| compound | space group | system | functional | result |
|---|---|---|---|---|
| MgZn4S3Te2 | Imm2 | +2% uniaxial strain along [100] | r²SCAN | strain energy 2.184 meV/atom; uniaxial stress σ (positive in tension) 1.459 GPa |
| VMnGa | I4mm, No. 107 | under uniaxial strain of +0.75% in the [001] direction | PET-OMat-S (machine-learned potential) | strain energy 0.267 meV/atom; uniaxial stress σ (positive in tension) 0.918 GPa |
| AlB2N3 | I-4m2 | +0.5% biaxial strain in the (001) plane | GGA-PBEsol | strain energy 0.624 meV/atom; direction-averaged in-plane stress σip (positive for tension) 3.007 GPa |
| Sn₃As₂SeS₅ | P1, No. 1 | (010)-plane biaxial strain: +0.5% | GGA-PBEsol | strain energy 0.154 meV/atom; direction-averaged in-plane stress σip (positive for tension) 0.199 GPa |
| SrClBr | R3̄m, No. 166 | +1% equibiaxial strain in (112̄0), other strain components zero | DFT-LDA | strain energy 1.273 meV/atom; direction-averaged in-plane stress σip (positive for tension) 0.811 GPa |
| Cu₃Sn | P6₃/mmc, No. 194 | (112̄0)-plane biaxial strain: +1.5% | r²SCAN+rVV10 | strain energy 2.713 meV/atom; direction-averaged in-plane stress σip (positive for tension) 2.175 GPa |
| ScSb2Se2S2Br | C2/m | -1% uniaxial strain along [010] | r²SCAN+D3(BJ) | strain energy 0.683 meV/atom; uniaxial stress σ (positive in tension) -0.871 GPa |
| In₄As₃Sb | R3m, No. 160 | (0001)-plane biaxial strain: -1.5% | PET-OMAD-S (machine-learned potential) | strain energy 4.257 meV/atom; direction-averaged in-plane stress σip (positive for tension) -1.549 GPa |
| Ga₂Al₂P₃Sb | R3m, No. 160 | +2.25% shear, axes [0001] and [11̄00] | r²SCAN | strain energy 1.446 meV/atom; shearing stress 0.924 GPa |
| BeCd₂Te₃ | P3m1, No. 156 | (0001)-plane biaxial strain: -2.4% | r²SCAN | strain energy 8.607 meV/atom; direction-averaged in-plane stress σip (positive for tension) -1.913 GPa |
| RuAl₂ | I4/mmm, No. 139 | under uniaxial strain of -0.75% in the [110] direction | HSE | strain energy 0.795 meV/atom; uniaxial stress σ (positive in tension) -2.501 GPa |
| ZnTe | - | +4.5% shear, axes [001] and [110] | SCAN+rVV10 | strain energy 5.716 meV/atom; shearing stress 1.536 GPa |
| alpha-AgAlO₂ | - | +3% shear, axes [0001] and [112̄0] | r²SCAN | strain energy 0.539 meV/atom; shearing stress 0.525 GPa |
| alpha-B | - | (0001)-plane biaxial strain: +2.4% | OFR2 | strain energy 12.98 meV/atom; direction-averaged in-plane stress σip (positive for tension) 11.62 GPa |
| Al₂PBi | I4̄2d, No. 122 | under uniaxial strain of +3% in the [001] direction | PET-OMat-S (machine-learned potential) | strain energy 4.362 meV/atom; uniaxial stress σ (positive in tension) 1.805 GPa |
| BeHgS2 | P-4m2 | -2.25% uniaxial strain along [001], other dimensions held | vdW-DF3-opt2 | strain energy 3.865 meV/atom; uniaxial stress σ (positive in tension) -2.709 GPa |
| Hg₃Zn₅S₅Se₃ | P3m1, No. 156 | (0001)-plane biaxial strain: -1.2% | r²SCAN | strain energy 2.269 meV/atom; direction-averaged in-plane stress σip (positive for tension) -1.336 GPa |
| Ag₆AsPS₈ | Pm, No. 6 | -2.4% strain along [100], no Poisson relaxation | r²SCAN | strain energy 1.838 meV/atom; uniaxial stress σ (positive in tension) -1.043 GPa |
| Cd₄Zn₂SeS₃Te₂ | C2, No. 5 | (001)-plane biaxial strain: -3% | GGA-PBEsol | strain energy 8.711 meV/atom; direction-averaged in-plane stress σip (positive for tension) -1.827 GPa |
| HgTe | F4̄3m, No. 216 | under uniaxial strain of +1% in the [111] direction | HSEsol | strain energy 0.527 meV/atom; uniaxial stress σ (positive in tension) 0.598 GPa |
| Ag₃VTe₄ | P4̄3m, No. 215 | +2% equibiaxial strain in (110), other strain components zero | r²SCAN | strain energy 3.521 meV/atom; direction-averaged in-plane stress σip (positive for tension) 0.825 GPa |
| HRhS₂ | Pmn2₁, No. 31 | (010)-plane biaxial strain: +1% | vdW-DF-cx | strain energy 1.654 meV/atom; direction-averaged in-plane stress σip (positive for tension) 1.748 GPa |
| MgLiCuSnS4 | I-4 | +3% biaxial strain in the (001) plane | r²SCAN | strain energy 7.096 meV/atom; direction-averaged in-plane stress σip (positive for tension) 1.733 GPa |
| CrB4 | Immm | -1.6% uniaxial strain along [100] | MACE-MPA-0 (machine-learned potential) | strain energy 2.564 meV/atom; uniaxial stress σ (positive in tension) -6.874 GPa |